* zinc-blende GeSi (space group F-43m), Au on Si's site: DD-RSH-CAM (remark: unreliable, as a larger cell changes the relaxation energy greatly) average phonon energy ⟨ħω⟩ for hole trapping at a defect of charge -1 30 meV
* diamond cubic Si (space group Fd-3m), Ce on Si's site: r2SCAN with HSE06 band edges (remark: not converged with the cell's size; a charge may not be stable; unreliable, as a larger cell changes the relaxation energy greatly; not checked against measurements) average phonon energy ⟨ħω⟩ for hole trapping at a defect of charge 0 9 meV
* zinc-blende BP, Co_B defect: r2SCAN with HSE06 band edges (remark: unreliable, as a larger cell changes the relaxation energy greatly; this method missed its lab check on levels) average vibrational quantum for electron capture by a centre of charge +1 44 meV